DFT results

Q: What does DFT (r2SCAN) give for AlPtLa2 (space group R3m)?
A: The density of states within about 0.4 eV of the Fermi level is 0.719 states/eV per atom.

Q: What does DFT (r2SCAN) give for Al substituting for Ge (6-fold site) in V10Ge7 (space group P-31m) (7.14% Al)?
A: The density of states within about 0.4 eV of the Fermi level is 0.714 states/eV per atom.

Task: estimate the DFT (r2SCAN) result for Hf3TaNb2C6 (space group C2/m).
Answer: density of states within about 0.4 eV of the Fermi level 0.284 states/eV per atom

Q: What does SOGGA11 give for MoVS3Se (space group Cm)?
A: The density of states within about 0.4 eV of the Fermi level is 0.410 states/eV per atom, the spin polarisation near the Fermi level is -7.74 % and the largest spin moment on one atom is 0.448 μB.

Task: estimate the DFT (LDA) result for a neutral copper vacancy (V_Cu) in InCu2Mg (space group P63/mmc) (32 atoms/cell).
Answer: density of states within about 0.4 eV of the Fermi level 0.311 states/eV per atom

Q: What does HISS give for hafnium on the titanium site (Hf_Ti) in Mo5Nb2Ti (space group I4/mmm) (substitution level 1/4)?
A: The density of states within about 0.4 eV of the Fermi level is 0.646 states/eV per atom.

Q: What does BLYP give for manganese on the vanadium site (Mn_V) in MoVTa2C2 (space group P3m1) (substitution level 1/4) (remark: doubtful: the average over energy may be far from the value at the Fermi level itself, and can even change the other way)?
A: The density of states within about 0.4 eV of the Fermi level is 0.488 states/eV per atom.

Q: What does HSEsol give for 1T-titanium diselenide (space group P-3m1)?
A: The density of states within about 0.4 eV of the Fermi level is 0.162 states/eV per atom.

Q: What does hybrid DFT (HSE06) give for cobalt on the iridium site (Co_Ir) (site 2 of 2) in IrTa (space group Pmma) (substitution level 1/12)?
A: The density of states within about 0.4 eV of the Fermi level is 0.621 states/eV per atom.

Task: estimate the DFT (r2SCAN) result for a neutral N-on-C antisite (next to 4 Nb and 1 Ti) in TiNbCN (space group P-6m2) (36-atom cell).
Answer: density of states within about 0.4 eV of the Fermi level 0.475 states/eV per atom

Q: What does SOGGA give for VHfGe (space group Fmmm)?
A: The density of states within about 0.4 eV of the Fermi level is 0.579 states/eV per atom.

Q: What does hybrid DFT (HSE06) give for a neutral N interstitial in Cu5Si2S7 (space group C2) (28-atom cell)?
A: The density of states within about 0.4 eV of the Fermi level is 0.237 states/eV per atom.